At the r2SCAN level, MgZrPt2Bi2 in I-42d shows a magnitude of the Zr quadrupole coupling constant of 2.77 MHz, a frequency of the uppermost Zr NQR line of 0.830 MHz, an electric field gradient Vzz at Bi of -18.5 ×10²¹ V/m², an asymmetry parameter of the electric field gradient at Bi of 0.69, a magnitude of the Bi quadrupole coupling constant of 189 MHz and a frequency of the uppermost Bi NQR line of 30.2 MHz.
According to r²SCAN+rVV10, RbAuP in Cmce has an avg. Bader charge (Rb) of 0.79 e, an avg. Bader charge (Au) of -0.39 e and an avg. Bader charge (P) of -0.39 e.
According to r2SCAN, Ca3Al2Ge4 in C2/m has an interband contribution to ε2 at 3 eV of 20 and an interband contribution to ε2 at 5 eV of 7.5.
At the r2SCAN level, La2Zn3Ge in Pmm2 shows a plasma energy of 2.96 eV, a Fermi velocity vF (rms) of 3.52 ×10⁵ m/s, a figure of merit ρ0λ of 21.8 ×10⁻¹⁶ Ω m², a smallest principal plasma frequency of 2.65 eV, a highest plasma frequency ωp in any direction of 3.16 eV and a best-axis ρλ of 18.8 ×10⁻¹⁶ Ω m².
At the r²SCAN+rVV10 level, C7H14AgF3O3S4Si in P21 shows a volume of 11 Å³ per atom.
At the r2SCAN level, La2YMg6 in P6/mmm shows a La 5d PDOS per atom integrated over occupied states of 3.0, a La 5d-band center vs. EF (occupied states) of -1.30 eV, a La 4f PDOS per atom integrated over occupied states of 0.1, a La 4f-band center vs. EF (occupied states) of -0.68 eV, an Y 4d PDOS per atom integrated over occupied states of 2.6 and an Y 4d-band center vs. EF (occupied states) of -1.22 eV.
At the r2SCAN level, SrRh4Sb2 in P4_2/mnm shows a volume of 19 Å³ per atom.
At the r²SCAN+rVV10 level, Bi3Te2Se in P-3m1 shows a N_6s(EF) of Bi in states/(eV·Bi atom) of 0.004, a N_6p(EF) of Bi in states/(eV·Bi atom) of 0.052, a N_5s(EF) of Te in states/(eV·Te atom) of 0.007, a N_5p(EF) of Te in states/(eV·Te atom) of 0.013 and a N_4p(EF) of Se in states/(eV·Se atom) of 0.007.